First-principles data

1. sigma-5 (210)[001] symmetric tilt grain boundary in fcc Au with F impurity, Γ = 1/0.76 atoms/nm²: r²SCAN (remark: this method missed its lab check) solute binding energy at the most stable site relative to a substitutional site in bulk Au, negative if bound -0.34 eV
2. solid MgNb2(C2H6O)2(OEt)12 (C2H6O has SMILES CCO), ordered model of a disordered molecular crystal, space group P-1, Z = 1 (primitive cell): r2SCAN+rVV10//rev-vdW-DF2 (remark: the same calculation in rev-vdW-DF2 missed its lab check on differences between like compounds) molar enthalpy of sublimation at T = 298 K 182.9 kJ/mol